Computed values

According to r2SCAN meta-GGA, hexagonal Zr$_{5}$ZnIn$_{3}$ [P6$_{3}$/mcm] has an EFG V$_{zz}$ (Zn) of -0.53 ×10²¹ V/m², an electric field gradient asymmetry η at the zinc nucleus of 0.00, a modulus of the zinc nuclear quadrupole coupling e²Qq/h of 1.56 MHz, a frequency of the uppermost Zn NQR line of 0.469 MHz, an EFG V$_{zz}$ (In) of -7.85 ×10²¹ V/m² and an electric field gradient asymmetry η at the indium nucleus of 0.35.
According to r2SCAN meta-GGA, monoclinic ScZrCoGe$_{2}$ [C2/m] has an EFG V$_{zz}$ (Sc) of -0.74 ×10²¹ V/m², an electric field gradient asymmetry η at the scandium nucleus of 0.36, a modulus of the scandium nuclear quadrupole coupling e²Qq/h of 3.95 MHz, a frequency of the uppermost Sc NQR line of 0.836 MHz, an EFG V$_{zz}$ (Zr) of 4.93 ×10²¹ V/m² and an electric field gradient asymmetry η at the zirconium nucleus of 0.76.
At the r2SCAN+rVV10 level, orthorhombic NbW$_{2}$MoS$_{8}$ [Pmm2] shows an EFG V$_{zz}$ (Nb) of -6.03 ×10²¹ V/m², an electric field gradient asymmetry η at the niobium nucleus of 0.03, a modulus of the niobium nuclear quadrupole coupling e²Qq/h of 46.7 MHz, a frequency of the uppermost Nb NQR line of 7.78 MHz, an EFG V$_{zz}$ (Mo) of -7.45 ×10²¹ V/m² and an electric field gradient asymmetry η at the molybdenum nucleus of 0.09.
According to r2SCAN meta-GGA, cubic Lu$_{2}$FeS$_{4}$ [Fd$\bar{3}$m] has an EFG V$_{zz}$ (S) of 4.45 ×10²¹ V/m², an electric field gradient asymmetry η at the sulfur nucleus of 0.18, a modulus of the sulfur nuclear quadrupole coupling e²Qq/h of 7.47 MHz and a frequency of the uppermost S NQR line of 3.75 MHz.
At the r2SCAN meta-GGA level, CdPdF4 [I4/mcm] shows an EFG V$_{zz}$ (Cd) of 4.11 ×10²¹ V/m², an electric field gradient asymmetry η at the cadmium nucleus of 0.00, an EFG V$_{zz}$ (F) of 12.0 ×10²¹ V/m² and an electric field gradient asymmetry η at the fluorine nucleus of 0.72.
At the r2SCAN meta-GGA level, CaMg5P4 [P-3m1] shows an EFG V$_{zz}$ (Ca) of -0.22 ×10²¹ V/m², an electric field gradient asymmetry η at the calcium nucleus of 0.00, a modulus of the calcium nuclear quadrupole coupling e²Qq/h of 0.221 MHz and a frequency of the uppermost Ca NQR line of 0.047 MHz.
According to r2SCAN meta-GGA, InTi5Se2S6 [C2/m] has an EFG V$_{zz}$ (In) of 4.50 ×10²¹ V/m², an electric field gradient asymmetry η at the indium nucleus of 0.25, a modulus of the indium nuclear quadrupole coupling e²Qq/h of 84.1 MHz, a frequency of the uppermost In NQR line of 13.9 MHz, an EFG V$_{zz}$ (Se) of 1.39 ×10²¹ V/m² and an electric field gradient asymmetry η at the selenium nucleus of 0.88.
According to r2SCAN meta-GGA, orthorhombic LiPb$_{2}$SbS$_{4}$ [Imma] has an EFG V$_{zz}$ (Li) of -0.03 ×10²¹ V/m², an EFG V$_{zz}$ (Sb) of -7.80 ×10²¹ V/m², an electric field gradient asymmetry η at the antimony nucleus of 0.03, a modulus of the antimony nuclear quadrupole coupling e²Qq/h of 102 MHz and a frequency of the uppermost Sb NQR line of 30.7 MHz.
At the r2SCAN meta-GGA level, orthorhombic Hf$_{3}$RhCu$_{2}$ [Cmmm] shows an EFG V$_{zz}$ (Rh) of 2.88 ×10²¹ V/m², an electric field gradient asymmetry η at the rhodium nucleus of 0.30, an EFG V$_{zz}$ (Cu) of -0.99 ×10²¹ V/m², an electric field gradient asymmetry η at the copper nucleus of 0.00, a modulus of the copper nuclear quadrupole coupling e²Qq/h of 5.27 MHz and a frequency of the uppermost Cu NQR line of 2.63 MHz.
At the r2SCAN meta-GGA level, HfNi15Sn4 [P4/mmm] shows an EFG V$_{zz}$ (Hf) of 4.85 ×10²¹ V/m², an electric field gradient asymmetry η at the hafnium nucleus of 0.00, a modulus of the hafnium nuclear quadrupole coupling e²Qq/h of 395 MHz and a frequency of the uppermost Hf NQR line of 84.7 MHz.
According to r2SCAN+rVV10, triclinic C$_{10}$H$_{16}$ClN$_{2}$S$_{4}$Sb [P$\bar{1}$] has an EFG V$_{zz}$ (Sb) of -19.0 ×10²¹ V/m², an electric field gradient asymmetry η at the antimony nucleus of 0.16, a modulus of the antimony nuclear quadrupole coupling e²Qq/h of 250 MHz, a frequency of the uppermost Sb NQR line of 74.5 MHz, an EFG V$_{zz}$ (Cl) of 11.5 ×10²¹ V/m² and an electric field gradient asymmetry η at the chlorine nucleus of 0.04.
At the r2SCAN meta-GGA level, tetragonal Zr$_{3}$Mn$_{2}$Pt [P4/mmm] shows an EFG V$_{zz}$ (Mn) of 1.34 ×10²¹ V/m², an electric field gradient asymmetry η at the manganese nucleus of 0.00, a modulus of the manganese nuclear quadrupole coupling e²Qq/h of 10.7 MHz and a frequency of the uppermost Mn NQR line of 3.21 MHz.
At the r2SCAN meta-GGA level, monoclinic NbPd$_{4}$In [C2/m] shows an EFG V$_{zz}$ (Nb) of -1.73 ×10²¹ V/m², an electric field gradient asymmetry η at the niobium nucleus of 0.59, a modulus of the niobium nuclear quadrupole coupling e²Qq/h of 13.4 MHz, a frequency of the uppermost Nb NQR line of 2.17 MHz, an EFG V$_{zz}$ (In) of 5.39 ×10²¹ V/m² and an electric field gradient asymmetry η at the indium nucleus of 0.57.
According to r2SCAN+rVV10, cubic Cs$_{2}$PbPdCl$_{6}$ [Fm$\bar{3}$m] has an EFG V$_{zz}$ (Cl) of 14.8 ×10²¹ V/m², an electric field gradient asymmetry η at the chlorine nucleus of 0.00, a modulus of the chlorine nuclear quadrupole coupling e²Qq/h of 29.2 MHz and a frequency of the uppermost Cl NQR line of 14.6 MHz.
According to r2SCAN meta-GGA, hexagonal MgHf$_{4}$SnC$_{2}$ [P$\bar{6}$m2] has an EFG V$_{zz}$ (C) of 0.16 ×10²¹ V/m² and an electric field gradient asymmetry η at the carbon nucleus of 0.00.
At the r2SCAN meta-GGA level, monoclinic Sc$_{4}$Ta$_{2}$Ge$_{3}$C$_{3}$ [C2/c] shows an EFG V$_{zz}$ (Ta) of 7.59 ×10²¹ V/m², an electric field gradient asymmetry η at the tantalum nucleus of 0.20, a modulus of the tantalum nuclear quadrupole coupling e²Qq/h of 582 MHz and a frequency of the uppermost Ta NQR line of 124 MHz.
According to r2SCAN+rVV10, monoclinic ordered SnTe$_{0.25}$S$_{0.75}$ [Pm] has an EFG V$_{zz}$ (Te) of 12.7 ×10²¹ V/m² and an electric field gradient asymmetry η at the tellurium nucleus of 0.70.
According to r2SCAN+U, trigonal K$_{3}$NpTi$_{2}$O$_{8}$ [P$\bar{3}$m1] has an EFG V$_{zz}$ (Ti) of -5.55 ×10²¹ V/m², an electric field gradient asymmetry η at the titanium nucleus of 0.00, a modulus of the titanium nuclear quadrupole coupling e²Qq/h of 33.1 MHz and a frequency of the uppermost Ti NQR line of 7.10 MHz.
At the r2SCAN+rVV10 level, tetragonal In$_{2}$GaBi [P4/mmm] shows an EFG V$_{zz}$ (In) of 3.60 ×10²¹ V/m², an electric field gradient asymmetry η at the indium nucleus of 0.25, a modulus of the indium nuclear quadrupole coupling e²Qq/h of 67.2 MHz, a frequency of the uppermost In NQR line of 11.1 MHz, an EFG V$_{zz}$ (Ga) of 2.96 ×10²¹ V/m² and an electric field gradient asymmetry η at the gallium nucleus of 0.00.
At the r2SCAN+U level, orthoferrite SmFeO$_{3}$ shows an EFG V$_{zz}$ (Fe) of 1.28 ×10²¹ V/m² and an electric field gradient asymmetry η at the iron nucleus of 0.52.
At the r2SCAN meta-GGA level, tetragonal La$_{2}$AgCuO$_{2}$Se$_{2}$ [P$\bar{4}$m2] shows an EFG V$_{zz}$ (Ag) of -1.06 ×10²¹ V/m², an electric field gradient asymmetry η at the silver nucleus of 0.00, an EFG V$_{zz}$ (La) of 9.43 ×10²¹ V/m², an electric field gradient asymmetry η at the lanthanum nucleus of 0.01, a modulus of the lanthanum nuclear quadrupole coupling e²Qq/h of 47.0 MHz and a frequency of the uppermost La NQR line of 10.1 MHz.
According to r2SCAN meta-GGA, hexagonal HfAgZn [P$\bar{6}$m2] has an EFG V$_{zz}$ (Hf) of -7.11 ×10²¹ V/m², an electric field gradient asymmetry η at the hafnium nucleus of 0.00, a modulus of the hafnium nuclear quadrupole coupling e²Qq/h of 579 MHz, a frequency of the uppermost Hf NQR line of 124 MHz, an EFG V$_{zz}$ (Ag) of 9.50 ×10²¹ V/m² and an electric field gradient asymmetry η at the silver nucleus of 0.00.
According to r2SCAN meta-GGA, tetragonal Ti$_{4}$NiRh$_{3}$ [P4/mmm] has an EFG V$_{zz}$ (Ni) of 2.13 ×10²¹ V/m², an electric field gradient asymmetry η at the nickel nucleus of 0.00, a modulus of the nickel nuclear quadrupole coupling e²Qq/h of 8.35 MHz and a frequency of the uppermost Ni NQR line of 4.17 MHz.
At the r2SCAN+rVV10 level, triclinic C$_{26}$H$_{26}$BrN$_{3}$O$_{3}$ [P1] shows an EFG V$_{zz}$ (Br) of 74.1 ×10²¹ V/m², an electric field gradient asymmetry η at the bromine nucleus of 0.09, a modulus of the bromine nuclear quadrupole coupling e²Qq/h of 553 MHz and a frequency of the uppermost Br NQR line of 277 MHz.